Calculated properties

- gaseous HfClBr, name: bromochlorohafnium: binary-encounter-Bethe (BEB) theory on G0W0 levels//ωB97X-D3(BJ) (remark: not checked against measurements; spin-contaminated) total ionization cross section at an incident electron energy of 50 eV 12.9 Å², total ionization cross section at an incident electron energy of 70 eV 12.9 Å², total ionization cross section at an incident electron energy of 100 eV 12.0 Å², total ionization cross section at an incident electron energy of 200 eV 9.03 Å², total ionization cross section at an incident electron energy of 500 eV 5.08 Å², total ionization cross section at an incident electron energy of 1000 eV 3.03 Å²
- one additional O atom incorporated in an amorphous Ti42Si8N50 matrix, mean over cells, no tunneling: PBEsol + harmonic transition-state theory on rescaled r2SCAN geometries and vibrations (remark: not checked against measurements; the glass itself settled at a site, which makes this unsure; a saddle's energy may be too low, if the glass itself settled; a most stable site has a host atom moved to another place, and a lower one may have been missed; for H in metallic glasses such barriers are mostly above the measured ones; a learned potential made the glass; may be off by several orders of magnitude) decimal logarithm of diffusivity D in m²·s⁻¹ at T = 25 °C -53.6, decimal logarithm of diffusivity D in m²·s⁻¹ at T = 100 °C -44.1, decimal logarithm of diffusivity D in m²·s⁻¹ at T = 400 °C -27.4
- solid Zr(C13H14)(OMe)(Me) (C13H14 has SMILES CC(C)(c1ccc[cH-]1)c1ccc[cH-]1), molecular crystal, space group P21/c, 4 formula units per primitive cell: rev-vdW-DF2 (remark: this method missed its lab check on differences between like compounds; melting and decomposition are ignored; this method overstates metal-organics' vapor pressures, on average over tenfold; this functional's sublimation energies depend on the pseudopotentials) decimal logarithm of the saturated vapour pressure in Pa at 25 °C -1.7, decimal logarithm of the saturated vapour pressure in Pa at 50 °C -0.2, decimal logarithm of the saturated vapour pressure in Pa at 100 °C 2.0, decimal logarithm of the saturated vapour pressure in Pa at 150 °C 3.8, sublimation temperature at 1 Torr vapor pressure 375 K
- a-InGaZnO4 (low density, 5.53 g/cc), O atom (bonded to 1 In, 1 Ga and 1 Zn; 2.50 Å from the defect) at an O vacancy with one H 2.7 Å away (charge -1; as H on metal; the missing O was bonded to 2 In and 1 Zn; the metals nearest to the vacant site are Zn at 1.7 Å, In at 1.7 Å, In at 2.3 Å, Zn at 3.2 Å and In at 3.3 Å): DFT (r2SCAN) (remark: not checked against measurements; a learned potential made the glass; metals trap two of the electrons, and in HSE06 such forms are almost never as stable as charge +1; without the cell's charged background, about 0.2 eV higher per unit of positive charge; with the core hole its sign may differ) initial-state oxygen 1s core-electron binding energy minus its mean value in the film without defects -0.12 eV, change in the atom's initial-state O 1s binding energy on introducing the defect -0.07 eV
- cleavage of WBr5* into WBr4* + Br* on a tetragonal WSi2(112) slab terminated by Si and pre-covered by 4.8 CH3 per nm², 1.24 nm² cell: harmonic transition-state theory on RPBE//rev-vdW-DF2 (remark: the surface itself rearranges; the layer rearranges into a higher form than its reference, and a lower one may exist; any barrier to entering the layer is left out; may be too fast, as any rise to the separated fragments isn't counted) log10 of the unblocked reaction probability per gas-surface encounter at 300 °C (no blocking by the layer) -31.4
- amorphous indium-zinc oxide (1:5 In:Zn), Zn atom (neighbours O at 1.93, 1.96 and 2.01 Å; H at 1.75 Å; nearest metal Zn at 2.85 Å; 1.75 Å from the defect) at an O vacancy holding one H (charge +1; as H on metal; the missing O was bonded to 2 In and 2 Zn; nearest metals Zn at 2.0 Å, Zn at 2.0 Å, In at 2.2 Å, In at 2.9 Å and Zn at 3.2 Å): DFT (r2SCAN) (remark: such values missed their lab check; a learned potential made the glass) C_Q (e²qQ/h) of ⁶⁷Zn 7.5 MHz, asymmetry parameter of the nuclear quadrupole interaction 0.66
- gas-phase ion-pair formation e⁻ + Ni(CO)2(NCMe) → Ni(CO)(NCMe)⁻ (rearranged) + CO⁺ + e⁻, NCMe: acetonitrile: r2SCAN-D4//ωB97X-D3(BJ) (remark: not checked against measurements; the double hybrid and the other functionals disagree) thermodynamic threshold (T = 0 K) 14.69 eV
- beta-Ga2O3 (space group C2/m), Fe on Ga's site next to interstitial Li, in its lowest form at each charge: hybrid DFT (HSE06) (remark: the pair may not be bound; not checked against measurements) relaxation volume for q = +2, EF at the VBM 5.1 Å3, charge-state +2 relaxation volume, Fermi level pinned to the conduction band edge 20.0 Å3